When the reaction O-H* + Mo(PhEt)2 → O-Mo(PhEt)(PhEt·H)* (Mo(PhEt)2 = bis(ethylbenzene)molybdenum) at a full inhibitor layer of bis(dimethylamino)dimethylsilane (bound by SiMe2(NMe2)2 + H* → SiC4H12N* + C2H7N; 1.8 per nm²) on OH-terminated amorphous Al2O3 (7.2 OH nm⁻²) (1.11 nm² cell) is calculated with r2SCAN+rVV10 (remark: not checked against measurements; a spectator ligand has slipped on or left its metal; one patch of a glass that a learned potential made; the slab has a lower form), the reaction energy (from the separated reactants to the adsorbed products) is 0.99 eV.